Simulation summary

When CsCaTiF6 (C2/m) is calculated with DFT-HSE06, the sizes of the largest moments within atomic spheres (Ti) is 0.72 μB.
When PtCaGe3 (I4mm) is calculated with DFT-r2SCAN, the absorption of a small sphere in water (400 to 700 nm) is 13 μm²/μm³ and the absorption of a small sphere in water (700 to 1350 nm) is 5.1 μm²/μm³.